Simulation summary

Calculations on LiGaSe2 (I-42d) (gap: HSE06, wavelength: 589, thickness: 500) with r2SCAN meta-GGA yield a calculated Kane energy at the minimum direct band gap of 3.25 eV.

With optB86b-vdW, we obtain for Rb2PdS3 (C2/c) an E<sub>f</sub> of -0.9 eV/atom.

With r²SCAN+U, we obtain for rhombohedral Sr<sub>3</sub>Mn<sub>2</sub>O<sub>6</sub> (R-3m) an E<sub>f</sub> of -2.4 eV/atom.

Calculations on Sr2MgP2 (Cmc21) with HSE06 hybrid DFT yield a calculated smallest direct band-gap energy E<sub>g</sub>,dir of 2.21 eV.

Calculations on tetragonal K<sub>2</sub>MnOF<sub>4</sub> (P4/mmm) with r²SCAN+U yield a largest site-resolved magnetic moment of 2.37 μB, a μ_0M_s of 0.00 T and an energy gain of the FM state over the most stable alternative spin configuration of -114 meV per magnetic atom.

With r2SCAN meta-GGA, we obtain for tetragonal Zr<sub>3</sub>Ni<sub>2</sub>S<sub>2</sub> (I4/mmm) an E<sub>f</sub> of -1.0 eV/atom.

Calculations on monoclinic ErS<sub>2</sub> (P2<sub>1</sub>/c) (gap: HSE06, wavelength: 589, thickness: 500) with an independent-particle absorption spectrum (PBE, shifted to HSE06's gap) (remark: 4f levels left out) yield a calculated energy of the absorption threshold above the fundamental gap of 1.57 eV, a spread in the absorption edge across light polarizations of 0.22 eV, an α at λ = 589 nm of 0.07 per μm, a photovoltaic efficiency limit for an absorber thickness of 500 nm of 4.1 %, a refractive index at 589 nm of 3.40 and an optical anisotropy Δn (589 nm) of 0.852.

With DFT (PBE), we obtain for C15 LaPt2 (Fd-3m) a D<sub>calc</sub> of 14.45 g/cc, an E<sub>hull</sub> (compound itself excluded from the hull) of 2 meV/atom, an E<sub>coh</sub> per atom of 6.17 eV/atom and a N(E<sub>F</sub>) of 0.31 per eV per atom.